Q: What does transition-state theory on RPBE with PBEsol's prefactor give for the W adatom on pseudomorphic 2 ML Ru/Rh(111) (remark: not checked against measurements; the added element's arrangement is assumed)?
A: The hop frequency per pathway in the easiest direction at 25 °C is 160 s⁻¹, the hop frequency per pathway in the easiest direction at 100 °C is 18000 s⁻¹, the hop frequency per pathway in the easiest direction at 250 °C is 3.9e+06 s⁻¹ and the hop frequency per pathway in the easiest direction at 400 °C is 7.6e+07 s⁻¹.